Calculations on a Si dangling bond (backed by two Si and one Ge, a centre of the Pb family) near the interface of SiO$_{2}$ on pseudomorphic Si$_{0.75}$Ge$_{0.25}$(001) with the in-plane lattice constant of Si (0.9 Å into the Si0.75Ge0.25 from interface 1, total charge 0, reaction: Si-H + NH3 → Si-NH2 + H2) with HISS (remark: one path at one site in one model; not checked against measurements) yield an initial state (IS) energy with the noninteracting neutral passivated defect and NH$_{3}$ gas molecule as the reference of 0.12 eV, a TS energy vs. isolated neutral passivated site + NH$_{3}$(g) of 1.66 eV and a final-state energy relative to the isolated neutral passivated site and gas-phase NH$_{3}$ of 0.26 eV.